compound & case & theory & remark & smallest-magnitude principal value of the ²⁷Al hyperfine tensor [MHz] & ²⁷Al principal hyperfine constant A$_{ii}$ (middle in magnitude) [MHz] & principal ²⁷Al hyperfine coupling of largest magnitude [MHz] \\
\hline
corundum (Al$_{2}$O$_{3}$) & ($\mathrm{Ge_{Al}}$–$\mathrm{V_{Al}}$) defect complex, charge -1, spin 1/2, about C1 symmetry, nucleus: Al with 6 O at 1.91 to 1.93 Å, part of the defect, 3.75 Å from the atom with the most spin & HSE06 & the isotropic part lacks core polarization & 0.36 & -0.69 & -0.70 \\